DFT results

Formula	Space group	Case	Theory	Remark	Result
URuAl	P-62m, #189	neutral Al interstitial, 27-atom supercell, referenced to the pure elements	SevenNet-0 (machine-learned potential)	doubtful: a label or description may not fit the structure that was computed	formation energy -0.02 eV
Cs2GeAs2	Ibam, #72	Te replacing As, substituted fraction x = 1/12	HSE	-	computed widest gap near the Fermi level 0.735 eV; computed gap between filled and empty levels 0.569 eV; net spin moment of the cell 1 μB; largest spin moment on one atom 0.127 μB